Calculated properties

* gallium aluminum antimonide (GaAlSb2) [P-4m2], substitutional Rh on the Al site (RhAl), alloy with an ordered atomic arrangement: DD-RSH-CAM distance from the Rh atom to its nearest neighbour, Sb (charge +1) 2.54 Å, displacement of the Rh atom from the lattice site (charge +1) 0.01 Å, distance from the Rh atom to its nearest neighbour, Sb (charge 0) 2.53 Å, displacement of the Rh atom from the lattice site (charge 0) 0.28 Å, distance from the Rh atom to its nearest neighbour, Sb (charge -1) 2.59 Å, displacement of the Rh atom from the lattice site (charge -1) 0.04 Å